Task: estimate the hybrid DFT (HSE06) result for a substitutional Pt dopant next to a substitutional As dopant in Si (charge 0, spin 1/2, about Cs symmetry, nucleus: Si with 4 Si at 2.35 to 2.39 Å, 3.79 Å from the atom with the most spin, mean of 2 alike) (remark: the isotropic part lacks core polarization).
Answer: principal ²⁹Si hyperfine value (smallest in size) -21.6 MHz, principal ²⁹Si hyperfine value (middle in size) -22.2 MHz and principal ²⁹Si hyperfine value (largest in size) -30.3 MHz